LaNiAsH(102) (P4/nmm), no spin by r2SCAN => electron work function 3.44 eV
Ho3SnSe2(010) (Immm) by r²SCAN+rVV10 => electron work function 3.13 eV
Cu5Ge(01-12) (R32) by r²SCAN+rVV10 => electron work function 4.47 eV
LaSnO(100) (P4/nmm) by r²SCAN+rVV10 => electron work function 2.73 eV
Fe5Pd(061) (Cmmm) by r2SCAN => electron work function 4.09 eV
Pd4Cu3Si(114) (I4/mmm) by r2SCAN => electron work function 4.84 eV
Sc3InS(110) (Pnma) by r²SCAN+rVV10 => electron work function 3.41 eV
TmFe3Si2(21-31) (P6/mmm) by r2SCAN => electron work function 3.93 eV